Simulation summary

formula  system  method  remark  result
the gas-phase ion-pair formation e⁻ + BEt → B⁻ + C2H5⁺ + e⁻  -  r2SCAN-D4//ωB97X-D3(BJ)  not checked against measurements  reaction threshold energy from thermochemistry at 0 K 11.20 eV
monoclinic Ga$_{2}$O$_{3}$  As dopant on an O site (As$_{O}$), O site (CN = 3, 2 tetrahedral Ga neighbors), Q = -1, As off-site after relaxation, w/o free-carrier scattering, defect conc. 1E20/cm3  r2SCAN + T-matrix and Boltzmann transport  this method missed its lab check on dopants that give free carriers; the defect's scattering is probably a little low  mean phonon-defect scattering rate τ⁻¹ at a frequency of 1.5 THz 10 ns⁻¹; mean phonon-defect scattering rate τ⁻¹ at a frequency of 2 THz 79 ns⁻¹; mean phonon-defect scattering rate τ⁻¹ at a frequency of 3 THz 120 ns⁻¹; mean phonon-defect scattering rate τ⁻¹ at a frequency of 4 THz 130 ns⁻¹; mean phonon-defect scattering rate τ⁻¹ at a frequency of 6 THz 110 ns⁻¹